DFT results

At the PET-MAD-S 1.6 (machine-learned potential) level, Sn3Cu2Ag (R-3c) shows a V/N of 20.2 Å³/atom.